Computed values

Compound; Symmetry; Method; Remark; Result
C7H7N2O8Pr; P-1; r²SCAN+rVV10; -; "stiffness matrix element C24 2.8 GPa; stiffness matrix element C25 10.6 GPa; stiffness matrix element C26 -8.3 GPa; stiffness matrix element C34 -3.5 GPa; stiffness matrix element C35 5.9 GPa; stiffness matrix element C36 -4.5 GPa"
calcium niobium oxide Ca₃NbO₆; R3̄; DFT (r2SCAN); -; "stiffness matrix element C11 177 GPa; stiffness matrix element C12 78.2 GPa; stiffness matrix element C13 82.8 GPa; stiffness matrix element C33 143 GPa; stiffness matrix element C44 30.7 GPa; stiffness matrix element C14 1.6 GPa"
gallium tin telluride GaSnTe; R3̄m; r²SCAN+rVV10; -; "stiffness matrix element C11 64.2 GPa; stiffness matrix element C12 22.6 GPa; stiffness matrix element C13 13.4 GPa; stiffness matrix element C33 38.4 GPa; stiffness matrix element C44 11.6 GPa; stiffness matrix element C14 -1.5 GPa"
scandium hafnium tantalum carbide ScHf₂TaC₄; P2/m; DFT (r2SCAN); -; "stiffness matrix element C11 508 GPa; stiffness matrix element C12 117 GPa; stiffness matrix element C13 123 GPa; stiffness matrix element C22 501 GPa; stiffness matrix element C23 123 GPa; stiffness matrix element C33 491 GPa"
molybdenum iron phosphide MoFeP; Pnma; DFT (r2SCAN); -; "stiffness matrix element C11 453 GPa; stiffness matrix element C12 216 GPa; stiffness matrix element C13 173 GPa; stiffness matrix element C22 440 GPa; stiffness matrix element C23 187 GPa; stiffness matrix element C33 514 GPa"
yttrium indium selenide Y₆InSe₅; C2/m; r²SCAN+rVV10; -; "stiffness matrix element C11 133 GPa; stiffness matrix element C12 39.2 GPa; stiffness matrix element C13 57.4 GPa; stiffness matrix element C22 133 GPa; stiffness matrix element C23 56.8 GPa; stiffness matrix element C33 115 GPa"
C11H11ClO3; P21; r²SCAN+rVV10; -; stiffness matrix element C46 2.9 GPa
strontium silver antimonide Sr₃Ag₄Sb₄; Immm; r²SCAN+rVV10; -; "stiffness matrix element C11 100 GPa; stiffness matrix element C12 45.5 GPa; stiffness matrix element C13 25.1 GPa; stiffness matrix element C22 91.4 GPa; stiffness matrix element C23 34.7 GPa; stiffness matrix element C33 112 GPa"
alpha-Cu(H₂PO₂)₂; -; r²SCAN+rVV10; -; stiffness matrix element C46 -1.0 GPa
C₁₀H₁₅N₃O₈; P1; r²SCAN+rVV10; -; "stiffness matrix element C44 9.1 GPa; stiffness matrix element C55 11.1 GPa; stiffness matrix element C66 14.7 GPa; stiffness matrix element C14 1.1 GPa; stiffness matrix element C15 -13.6 GPa; stiffness matrix element C16 1.9 GPa"
Li₅Fe₅Si₇O₂₄; P1; r²SCAN+U; -; "stiffness matrix element C45 0.1 GPa; stiffness matrix element C46 -1.5 GPa; stiffness matrix element C56 0.7 GPa"
β-Li₃TaO₄; -; DFT (r2SCAN); -; stiffness matrix element C46 -1.6 GPa
Nb4VGe3; I4/mcm; DFT (r2SCAN); -; "stiffness matrix element C11 349 GPa; stiffness matrix element C12 123 GPa; stiffness matrix element C13 94.1 GPa; stiffness matrix element C33 342 GPa; stiffness matrix element C44 87.5 GPa; stiffness matrix element C66 126 GPa"
thorium niobium nitride ThNbN₃; Cmcm; DFT (r2SCAN); -; "stiffness matrix element C11 314 GPa; stiffness matrix element C12 144 GPa; stiffness matrix element C13 153 GPa; stiffness matrix element C22 262 GPa; stiffness matrix element C23 69.4 GPa; stiffness matrix element C33 298 GPa"
La-Y-Ir-Ga compound LaYIr₂Ga₄; Amm2; DFT (r2SCAN); elastically unstable; "stiffness matrix element C44 -3.9 GPa; stiffness matrix element C55 39.3 GPa; stiffness matrix element C66 73.3 GPa"
lanthanum hafnium zirconium phosphide La₂HfZrP₄; P2/m; DFT (r2SCAN); -; stiffness matrix element C46 29.7 GPa